First-principles data

crystal	symmetry	functional	ΔHf [eV per atom]
tetragonal CeZr3O8	I-42m, No. 121	r2SCAN meta-GGA	-3.68